Simulation summary

a free-standing (100) film of 4 cation layers cut from polar orthorhombic (Pca21) HfO2, polar axis c, with 2 H2O taken up on each face per 25 Å² cell / r²SCAN+rVV10 (remark: not checked against measurements) / polar displacement in the middle of the film as a fraction of the bulk value, along the bulk displacement direction 103 % / magnitude of the in-plane cation off-centering relative to the anions at the slab center 0.295 Å / abs. OOP polar displacement, cations vs. anions, film center 0.000 Å
a-Al₂O₃ with an OH site density of 7.2 sites/nm², reaction GeCl4 → GeCl3* + Cl*, supercell area of 1.11 nm² / ωB97M-V//r²SCAN+rVV10 (remark: r2SCAN+rVV10 missed its lab check on barriers; a lower path may exist; one patch of a glass that a learned potential made; the saddle may be that of another motion; the slab has a lower form) / saddle-point energy relative to the isolated reactants -0.02 eV
aqueous cleavage of the Si-N bond of Si(NH2)2-NH in the ring Si(NH2)2NH(SiH2NH) (a cluster model of silicon nitride) by water, associative pathway in pure water, 3 extra explicit H2O / r²SCAN-D4/SMD//B3LYP-D4 (remark: this method missed its lab check; ωB97M-V's Si-N barriers are far below those from measured etch rates) / Gibbs free energy barrier at 25 °C (largest rise from the reactants or any preceding minimum) 61.1 kJ mol⁻¹ / log10 of the Eyring rate constant per bond (s⁻¹) in pure water at 25 °C 2.1
amorphous InGaZnO4, Ga atom (bonded to 4 O; 3.02 Å from the defect) at an O vacancy holding one H (charge -1; as H on metal; the missing O was bonded to 1 Ga and 2 Zn; nearest metals Zn at 1.9 Å, Ga at 2.0 Å, Zn at 2.1 Å, Ga at 2.6 Å and Zn at 2.9 Å) / HSE06 on r²SCAN geometries (remark: such values missed their lab check; a learned potential made the glass; metals trap two of the electrons, and in HSE06 such forms are almost never as stable as charge +1; includes a lasting rearrangement of the glass) / gallium-71 quadrupolar coupling C_Q -17.7 MHz
monoclinic HfO2(010) between W(110) electrodes, O atom (bonded to 3 Hf at 2.04 to 2.12 Å; 4.3 Å into the monoclinic HfO2(010) from the electrode's outer plane) in a stack / LAK ΔSCF on r²SCAN geometries (remark: atoms' shifts narrowly missed their lab check; one small model of the interface; the oxide's binding energies are probably too high) / O 1s binding energy relative to the Fermi level, calibrated to one measured line 530.56 eV
Ta2AlC (space group P63/mmc), Co migration by the interstitial mechanism / PBEsol on r²SCAN geometries (remark: not checked against measurements) / migration barrier within the (001) plane 0.79 eV / upper bound on the migration barrier for three-dimensional diffusion 6.34 eV / solution energy at the highest saddle point, relative to bulk Co 1.37 eV
gaseous tBuNHNH2, name: tert-butylhydrazine / binary-encounter-Bethe (BEB) theory on Hartree-Fock orbitals with an ωB97M-V threshold / maximum total electron ionization cross section σ_max 15.5 Å²
dried a-SiO₂ substrate with strained Si exposed at the surface and free OH at 1.4 groups/nm², reaction [C2H6N]* + MoCl5 → Cl* + [C2H6N]MoCl4 at a full inhibitor layer of (dimethylamino)trimethylsilane (bound by SiMe3(NMe2) → SiC3H9* + C2H6N*; 0.7 per nm²), supercell area of 1.45 nm² / rev-vdW-DF2//r²SCAN+rVV10 (remark: not checked against measurements; one patch of a glass that a learned potential made; the slab has a lower form) / saddle-point energy relative to the isolated reactants 0.74 eV / surface reaction barrier starting from the adsorbed state 1.57 eV / final-state energy with products adsorbed, relative to reactants at infinite separation -0.74 eV / reaction energy from the separated reactants to the separated products -0.24 eV
gas-phase dissociative electron attachment e⁻ + PHMe → PH + CH3⁻ / r²SCAN-D4//ωB97X-D3(BJ) (remark: not checked against measurements) / thermodynamic energy threshold E_thr at 0 K 2.85 eV
Mo (space group Im3̄m), unsupported Ø 0.75 nm nanowire with [100] axial orientation, made, 9 atoms per unit cell / r²SCAN (remark: not checked against measurements; magnetic here, unlike the bulk, perhaps spuriously) / excess energy with respect to bulk at 0 K 1.647 eV per atom / excess energy per unit nominal surface area at 0 K 3.17 J/m2
bare ruthenium(0001), reaction HfCl4 → HfCl3* + Cl* at a full inhibitor layer of 1-hexyne (bound by BuCCH → C6H9* + ½ H2; 6.3 per nm²), 1.57 nm² supercell, gas pressure 10 Pa / transition-state theory on r²SCAN+rVV10 (remark: not checked against measurements; from a constrained structure, not a true saddle; the inhibitors move aside, over an unknown barrier; with estimated vibrations) / Ea(from adsorbed state, 250 °C) in the Arrhenius rate law 6.35 eV / log10(ν / s⁻¹) of the reaction out of the adsorbed state at 250 °C 12.0 / log k (base 10, k in s⁻¹) for the surface reaction from the adsorbed state at 250 °C -49.2 / log10 of the reaction probability at 250 °C -63.5
non-crystalline In–Ga–Zn oxide with [In]:[Ga]:[Zn] = 2:2:1, In atom (bonded to 6 O; to 5 O without the defect; 2.64 Å from the defect) at interstitial H (charge -1; as a hydroxyl; nearest metals Zn at 2.5 Å, In at 2.6 Å, In at 2.6 Å, Zn at 2.9 Å and Ga at 3.0 Å) / LAK on r²SCAN geometries (remark: such values missed their lab check, which had only other elements; a learned potential made the glass; metals trap two of the electrons, and in HSE06 such forms are almost never as stable as charge +1; includes a lasting rearrangement of the glass) / ¹¹⁵In NMR quadrupolar coupling parameter C_Q -122 MHz
3C-SiC (F-43m) with In on 1.56% of the C sites (7.6×10²⁰ cm⁻³), periodic array of neutral dopants, at the undoped r2SCAN lattice, no spin-orbit coupling / LAK on r²SCAN geometries (remark: not checked against measurements) / calculated mean energy of the second-lowest majority-spin impurity band in the gap (above the valence band edge) 1.56 eV / calculated bottom of the second-lowest majority-spin impurity band in the gap (above the valence band edge) 1.41 eV / calculated top of the second-lowest majority-spin impurity band in the gap (above the valence band edge) 1.72 eV / filling of the second-lowest majority-spin impurity band in the gap 100 % / share on In of the second-lowest majority-spin impurity band in the gap 31 % / neighbor-atom character around In of the second-lowest in-gap impurity band in the majority-spin channel 25 %
gas-phase dissociative ionization e⁻ + MoEtCl4 → MoEtCl3 + Cl⁺ + 2 e⁻ / r²SCAN-D4//ωB97X-D3(BJ) (remark: not checked against measurements) / thermodynamic energy threshold E_thr at 0 K 15.36 eV
Mn at the coincidence interface of Ir(111) with β-Si3N4(0001), one solute atom per 1.60 nm², matched at 25:3 surface cells, rotated by 30°, Si3N4 strained by 3.2% and 3.2% / r²SCAN (remark: this method missed its lab check; an idealized interface, with no sites tried inside the Si3N4) / Rice-Wang change in work of separation per solute atom, solute on the Ir fracture surface (negative if embrittling) 0.24 eV / segregation-induced change in ideal work of fracture per unit area, solute ending up on the Ir fracture surface 0.02 J/m2
cobalt-doped penta-PdSe₂ monolayer, cobalt on the palladium site, free-standing / r²SCAN+rVV10 (remark: a lower bound, as the guest's own compounds aren't counted; not checked against measurements) / Se-rich formation energy for charge state q = 0, with cobalt supplied from its hcp metal 0.09 eV / Pd-rich formation energy for charge state q = 0, with cobalt supplied from its hcp metal 0.59 eV